First-principles data

| Compound | Symmetry | Case | Method | Ionization energy [eV] |
|---|---|---|---|---|
| ZrO2 | - | (110) film, about 7 Å thick, with Hf for the outermost Zr | PBEsol | 6.04 |
| (1 0 0) monoclinic Cu₂InGaSe₂Te₂ surface | C2, #5 | 14.7 Å thick film | HSE06 | 5.30 |
| (0 0 1) tetragonal TaTi₂O₆ surface | P4₂/mnm, #136 | 4.5 Å thick film | r²SCAN | 4.21 |
| (1 0 0) monoclinic ordered Cs₀.₂K₀.₈H surface | C2/m, #12 | 11.7 Å thick film | HSEsol | 4.37 |